Calculated properties

We ran PBEsol ΔSCF on r2SCAN+rVV10 geometries on an I atom (bonded to Hf, and to Al of the surface; one of 3 alike) of intact adsorbed HfI4 on bare α-Al2O3(0001) (coverage 0.73 per nm²) (remark: not checked against measurements; at best metastable, as a reacted form is lower) and found that its I 3d5/2 BE shift (reference: I attached to Hf in HfI4 vapor) is -1.37 eV. When an I atom (in H2ISi; bonded to Si) of reacted SiH2I2 (split into H2ISi (on O) and I (on Zn)) on pristine surface of amorphous InGaZnO4 (coverage 0.86 per nm²) is calculated with HSE06 ΔSCF on r2SCAN+rVV10 geometries (remark: not checked against measurements; one small patch, and a learned potential made the glass; other products may be lower), the I 3d5/2 BE shift (reference: I attached to Si in SiH2I2 vapor) is -0.71 eV. When an I atom (in HfI3; bonded to Hf; one of 3 alike) of reacted HfI4 (split into ClHfI3 (with Cl from the slab, with no bond to the surface) and I (on Si)) on Cl-covered Si(100)-p(2×1) with all dimers doubly occupied (one Cl per dimer Si) (coverage 0.85 per nm²) is calculated with r2SCAN ΔSCF on r2SCAN+rVV10 geometries (remark: not checked against measurements; other products may be lower), the I 3d5/2 BE shift (reference: I attached to Hf in HfI4 vapor) is -0.90 eV, the initial-state contribution to the I 3d5/2 core-level shift relative to I bonded to Hf in gas-phase HfI4 is 0.05 eV and the core-hole screening part of the I 3d5/2 CLS relative to I bonded to Hf in an isolated HfI4 molecule is -0.95 eV. When an I atom (in HfI4; bonded to Hf; one of 3 alike) of reacted HfI4 (inserted into a surface Si-O bond) on dried non-crystalline SiO2 with strained, surface-exposed Si and free OH at an areal density of 1.4 nm⁻² (coverage 0.69 per nm²) is calculated with HSE06 ΔSCF on r2SCAN+rVV10 geometries (remark: not checked against measurements; one small patch, and a learned potential made the glass; the surface is metastable, as it has a lower form; other products may be lower), the I 3d5/2 BE shift (reference: I attached to Hf in HfI4 vapor) is -0.99 eV. We ran r2SCAN ΔSCF on r2SCAN+rVV10 geometries on an I atom (in HfI3; bonded to Hf, and to Ir of the surface; one of 2 alike) of reacted HfI4 (split into HfI3 (on Ir and O) and I (on Ir)) on Ir(111) surface with a 1/4 ML (2×2) oxygen overlayer in fcc hollow sites (coverage 0.98 per nm²) (remark: not checked against measurements; other products may be lower) and found that its I 3d5/2 CLS vs. Hf-bonded I in gas-phase HfI4 (WF of the adsorbate-free surface added) is -1.57 eV, its I 3d5/2 initial-state shift vs. Hf-bound I in HfI4(g), adsorbate-free surface work function added is 0.76 eV and its final-state term of ΔBE(I 3d5/2) vs. I bonded to Hf in gas-phase HfI4, after adding the work function Φ of the adsorbate-free surface is -2.33 eV. We ran r2SCAN ΔSCF on r2SCAN+rVV10 geometries on an I atom (bonded to 2 Ni of the surface; one of 2 alike) of intact adsorbed SiH2I2 on clean NiAl(110) (coverage 1.08 per nm²) (remark: not checked against measurements; partly dissociated, with a bond stretched by over 18%) and found that its I 3d5/2 CLS vs. Si-bonded I in gas-phase SiH2I2 (WF of the adsorbate-free surface added) is -1.78 eV, its I 3d5/2 initial-state shift vs. Si-bound I in SiH2I2(g), adsorbate-free surface work function added is 1.37 eV and its final-state term of ΔBE(I 3d5/2) vs. I bonded to Si in gas-phase SiH2I2, after adding the work function Φ of the adsorbate-free surface is -3.15 eV. When an I atom (bonded to Hf, and to 2 Mo of the surface) of intact adsorbed HfI4 on (110) surface of molybdenum with a 2×1 superstructure of oxygen in threefold hollows at half-monolayer coverage (coverage 0.89 per nm²) is calculated with RPBE ΔSCF on r2SCAN+rVV10 geometries (remark: not checked against measurements), the I 3d5/2 CLS vs. Hf-bonded I in gas-phase HfI4 (WF of the adsorbate-free surface added) is -1.71 eV. We ran r2SCAN ΔSCF on r2SCAN+rVV10 geometries on an I atom (bonded to Hf; accepting 2 H bonds from N; one of 4 alike) of intact adsorbed HfI4 on β-Si3N4(0001) surface with 6.0 NH2 and 6.0 NH groups per nm² (coverage 0.67 per nm²) (remark: not checked against measurements) and found that its I 3d5/2 BE shift (reference: I attached to Hf in HfI4 vapor) is -2.89 eV, its initial-state contribution to the I 3d5/2 core-level shift relative to I bonded to Hf in gas-phase HfI4 is -1.96 eV and its core-hole screening part of the I 3d5/2 CLS relative to I bonded to Hf in an isolated HfI4 molecule is -0.93 eV.